Simulation summary

When AgCu2VSe4 (#111) is calculated with r²SCAN, the elastic constant (C11) is 69.3 GPa, the elastic constant (C12) is 18.0 GPa, the elastic constant (C13) is 16.1 GPa, the elastic constant (C33) is 56.4 GPa, the elastic constant (C44) is 10.4 GPa and the elastic constant (C66) is 18.4 GPa. When CaV2O6 (#15) is calculated with r²SCAN, the electronic permittivity is 3.33, the ionic permittivity is 4.10, the refractive index is 1.82, the birefringence is 0.220, the reflectance below the gap is 0.085 and the electronic polarisability is 15.0 Å³ per formula unit.